[LAK on r²SCAN geometries] low-density amorphous structure of InGaZnO4 at 4.75 grams per cubic centimetre, O atom (bonded to 3 Ga and 1 Zn; 3.61 Å from the defect) at an O vacancy holding one H (charge +1; as H on metal; the missing O was bonded to 2 In and 1 Ga; nearest metals Ga at 1.8 Å, In at 2.3 Å, In at 2.4 Å, Ga at 3.3 Å and Zn at 3.4 Å) (remark: such values missed their lab check; a learned potential made the glass): ¹⁷O C_Q = -1.71 MHz
[ωB97X-D3(BJ)] gaseous Bi(SiH3)3⁺, doublet, cation of: tris(silyl)bismuth: Bi partial atomic charge (Hirshfeld) = 0.29 e, Hirshfeld charge on each silyl ligand = 0.24 e, integrated spin density on the Bi atom (Hirshfeld partitioning) = 0.74, Hirshfeld spin population on each silyl ligand = 0.09
[PBEsol ΔSCF on r²SCAN+rVV10 geometries] Mo(110)-(2×1) with 0.5 ML of O in threefold hollow sites, C atom (in C2H6N; bonded to 3 H and N; one of 2 alike) of the adsorbed product of the step Ti(NMe2)4 → Ti(NMe2)3* + NMe2*, coverage 0.89 per nm² (remark: not checked against measurements; the product may have lower forms): ΔEB(C 1s) vs. gas-phase Ti[N(CH3)2]4 (C bonded to 3 H and N) after adding Φ of the adsorbate-free surface to the Fermi-referenced EB = -0.51 eV
[rev-vdW-DF2] Pd2Si (P-62m), (10-11) surface, outer planes as cut: Pd/Pd/Pd/Pd at depths of 0.0/0.3/0.6/1.1 Å (remark: not checked against measurements): electron work function = 4.87 eV [lab value: Pd2Si (P-62m): work function = 5.1 eV]